Calculated properties

zinc-blende BAs, La_B center, uncharged defect, lanthanum relaxed away from the ideal site; r²SCAN (remark: rough, as an atom is too loosely held to be harmonic; its structure depends on the supercell's size); stretching force constant between La and As (the 3 nearest As among the neighbors of La and of its starting site) 13.4 eV/Å²; stretching force constant between La and B (the 3 nearest B among the neighbors of La and of its starting site) 2.7 eV/Å²; stretching force constant between La and As (the 4th nearest As among the neighbors of La and of its starting site) 5.6 eV/Å²